DFT results

Crystal, Space group, Theory, Result
In3AuPt2Y3, P-62m, r2SCAN meta-GGA, mean interband ε2 from 800 to 2500 nm 20
BaAgZnF6, C2, r2SCAN meta-GGA, elastic constant (C44) 26.0 GPa; elastic constant (C55) 26.7 GPa; elastic constant (C66) 3.6 GPa; elastic constant (C15) 8.1 GPa; elastic constant (C25) -10.9 GPa; elastic constant (C35) 1.1 GPa
Ti2SiSb3, P-4m2, r2SCAN meta-GGA, field gradient Vzz (Ti) -2.03 ×10²¹ V/m²; field gradient's asymmetry (Ti) 0.35; quadrupole coupling size (Ti) 12.2 MHz; highest NQR line (Ti) 2.57 MHz; field gradient Vzz (Si) -5.17 ×10²¹ V/m²; field gradient's asymmetry (Si) 0.00
Sn2Rh3Nb, Imma, r2SCAN meta-GGA, volume 16.4 Å³ per atom
Rh5AgS8, F-43m, r2SCAN meta-GGA, "electrons per atom (filled shells, Ag 4d) 9.7; band centre from the Fermi level (filled shells, Ag 4d) -4.33 eV; electrons per atom (filled shells, Rh 4d) 7.8; band centre from the Fermi level (filled shells, Rh 4d) -2.92 eV; electrons per atom (filled shells, S 3p) 4.4; band centre from the Fermi level (filled shells, S 3p) -4.22 eV"
Cr8ZnAg3Se16, R3m, r2SCAN meta-GGA, computed band gap 0.00 eV
Bi2O3, P21/c, r2SCAN meta-GGA, elastic constant (C46) 4.5 GPa
YRbSe2, P6_3/mmc, r2SCAN+rVV10, mean electron mass 0.56 electron masses